{"formula": "bare Ru(0001)", "case": "reaction [C2F3O2]* + Ru(tmm)(CO)3 → [C2F3O2]Ru(tmm)(CO)2* + CO (Ru(tmm)(CO)3 = tricarbonyl(trimethylenemethane)ruthenium) at a full inhibitor layer of CF3COOH (bound by CF3COOH → C2O2F3* + ½ H2; 6.3 per nm²), less one molecule per cell,, 1.57 nm² cell, gas at 10 Pa", "xc": "transition-state theory on rev-vdW-DF2//r2SCAN+rVV10", "remark": "not checked against measurements; a higher saddle may lie on the way; an unconfirmed saddle; with estimated vibrations", "log k (base 10, k in s⁻¹) for the surface reaction from the adsorbed state at 250 °C": -13.9}
{"formula": "α-cristobalite SiO2(101) with 4.9 single silanols per nm²", "case": "reaction O-H* + MoCl5 → O-MoCl4* + HCl, 1.63 nm² cell, gas at 10 Pa", "xc": "transition-state theory on optB88-vdW//r2SCAN+rVV10", "remark": "r2SCAN+rVV10 missed its lab check on sticking probabilities; a higher saddle may lie on the way; includes a surface proton's move", "log k (base 10, k in s⁻¹) for the surface reaction from the adsorbed state at 250 °C": 12.8}
{"formula": "amorphous Si3N4 film surface with NH2 and NH site densities of 4.3 and 4.3 nm⁻², respectively", "case": "reaction [C2H3O2]* + Ru(EtCp)(NC4H4) → EtCp* + [C2H3O2]Ru(NC4H4) (Ru(EtCp)(NC4H4) = (ethylcyclopentadienyl)(pyrrolyl)ruthenium) at a full inhibitor layer of acetic acid (bound by AcOH + NH2* → C2H3O2* + NH3; 4.3 per nm²), less one molecule per cell,, cell footprint 1.16 nm², gas pressure set to 10 Pa", "xc": "transition-state theory on ωB97M-V//r2SCAN+rVV10", "remark": "not checked against measurements; from a constrained structure, not a true saddle; its edge-sharing tetrahedra may be unusually reactive; one patch of a glass that a learned potential made; the slab has a lower form; with estimated vibrations", "log k (base 10, k in s⁻¹) for the surface reaction from the adsorbed state at 250 °C": -39.2}
{"formula": "amorphous HfO2 with 6.7 OH per nm²", "case": "reaction O-H* + HfCp2Me2 → O-Hf(C5H5)Me2* + CpH (HfCp2Me2 = bis(cyclopentadienyl)dimethylhafnium) at a full inhibitor layer of (dimethylamino)trimethylsilane (bound by SiMe3(NMe2) + H* → SiC3H9* + C2H7N; 2.5 per nm²), less one molecule per cell,, 1.19 nm² cell, gas at 10 Pa", "xc": "transition-state theory on rev-vdW-DF2//r2SCAN+rVV10", "remark": "not checked against measurements; from a constrained structure, not a true saddle; one patch of a glass that a learned potential made; with estimated vibrations", "log k (base 10, k in s⁻¹) for the surface reaction from the adsorbed state at 250 °C": -11.1}
{"formula": "clean (100)-oriented TiN surface", "case": "reaction Mo(NMe2)4 → C8H23MoN4* + H* (by C-H scission, on the surface's metal atoms; Mo(NMe2)4 = tetrakis(dimethylamido)molybdenum) at a full inhibitor layer of butanethiol (bound by BuSH → C4H9S* + ½ H2; 5.6 per nm²), less one molecule per cell,, cell footprint 1.78 nm², gas pressure set to 10 Pa", "xc": "transition-state theory on rev-vdW-DF2//r2SCAN+rVV10", "remark": "not checked against measurements; from a constrained structure, not a true saddle; its electronic state is in doubt; the inhibitors move aside, over an unknown barrier; the reference layer relaxed to a lower form; with estimated vibrations", "log k (base 10, k in s⁻¹) for the surface reaction from the adsorbed state at 250 °C": -31.0}
{"formula": "amorphous Al2O3 with 7.2 OH per nm²", "case": "reaction Ru(C6H6)(chd) → Ru(C6H6)* + chd (with further changes of bonds; Ru(C6H6)(chd) = (benzene)(1,3-cyclohexadiene)ruthenium), 1.11 nm² cell, gas at 10 Pa", "xc": "transition-state theory on optB88-vdW//r2SCAN+rVV10", "remark": "r2SCAN+rVV10 missed its lab check on sticking probabilities; a lower path may exist; crowded by its periodic images; includes a surface proton's move; one patch of a glass that a learned potential made; other bonds change too; the slab has a lower form; with estimated vibrations", "log k (base 10, k in s⁻¹) for the surface reaction from the adsorbed state at 250 °C": -7.5}
{"formula": "clean W(110) surface", "case": "reaction Hf(NMe2)4 → Hf(NMe2)3* + NMe2* (Hf(NMe2)4 = tetrakis(dimethylamido)hafnium) at a full inhibitor layer of HCOOH (bound by HCOOH → CHO2* + ½ H2; 7.4 per nm²), cell footprint 1.48 nm², gas pressure set to 10 Pa", "xc": "transition-state theory on rev-vdW-DF2//r2SCAN+rVV10", "remark": "not checked against measurements; from a constrained structure, not a true saddle; the inhibitors move aside, over an unknown barrier; with estimated vibrations", "log k (base 10, k in s⁻¹) for the surface reaction from the adsorbed state at 250 °C": -24.6}